First-principles data

Within HISS, monoclinic CaPdGa (P21/c, monoclinic) is found to have a computed VBM–CBM gap of 0.0 eV.
Within DD-r2SCANH, C15H10O2 (P-1) (at 0.5 GPa) is found to have a computed VBM–CBM gap of 3.4 eV.
Within DFT (r2SCAN), trigonal Ti3Co8Al (P3m1, trigonal) (remark: doubtful) is found to have a computed VBM–CBM gap of 0.0 eV.
Within rev-vdW-DF2, NbMoTe4 (Amm2) (+0.8% uniaxial strain along [100]) is found to have a computed VBM–CBM gap of 0.0 eV.
Within hybrid DFT (HSE06), trigonal MoVGaC (P-3m1, trigonal) is found to have a computed VBM–CBM gap of 0.0 eV.
tetragonal CaIr2In2 (I4/mmm, tetragonal) (ε_[001] = +2%, uniaxial) was studied in WC, where its computed VBM–CBM gap equals 0.0 eV.
Mg2CdZnS4 (P3m1) (+2.4% biaxial strain in the (0001) plane, other dimensions held) was studied in hybrid DFT (HSE06), where its computed VBM–CBM gap equals 3.0 eV.
Ru2TaVO8 (Imm2) (-1.2% biaxial strain in the (010) plane) was studied in DFT (r2SCAN), where its computed VBM–CBM gap equals 0.0 eV.
Within hybrid DFT (HSE06), tetragonal Ba2SrHf3O9 (P4/mmm, tetragonal) is found to have a computed VBM–CBM gap of 5.2 eV.
Within hybrid DFT (HSE06), monoclinic Zr2Fe2Cu (C2/c, monoclinic) is found to have a computed VBM–CBM gap of 0.0 eV.
Within DFT (PBEsol), W2RuPd2Si4 (P3m1) is found to have a computed VBM–CBM gap of 0.0 eV.
Within HSE06@PBE, WO3 (P4/nmm) is found to have a computed VBM–CBM gap of 2.2 eV. Experimentally, WO3 (monoclinic, P21/c) has a band gap of 2.8 eV.
Within SCAN, tetragonal Hf5Al3 (I4/mcm, tetragonal) is found to have a computed VBM–CBM gap of 0.0 eV.
Within DFT (PBEsol), TiAuIn2 (P4/mmm) is found to have a computed VBM–CBM gap of 0.0 eV.
Within optB88-vdW, cubic Ba4Te3S (Pm-3m, cubic) is found to have a computed VBM–CBM gap of 1.6 eV.
Within DFT (r2SCAN), fcc cobalt (AFM ↑↑↓↓) is found to have a computed VBM–CBM gap of 0.0 eV. Experimentally, Co (A1, Fm-3m) has a band gap of 0 eV (metallic, no gap).